Simulation summary

compound; space group; method; remark; computed bandgap energy [eV]
Br2Cl6GeNa4Sn; P1; G0W0 with spin-orbit coupling; -; 4.62
Ho3OsO7; C2221; DFT-HSE06; 4f levels left out; 2.28
AlGaS4Zn; I-4; DFT-HSE06; -; 4.08
AlF6LiRb2; Fm-3m; DFT-HSE06; -; 9.95
O9Ta2Ti2; Cmmm; DFT-HSE06; -; 3.13
AlMoO3; R3m; r2SCAN+U; -; 3.74
Si4TaW; F222; r2SCANh; -; 0.00
Cd2NaS4Y; P-3m1; DFT-HSE06; -; 2.88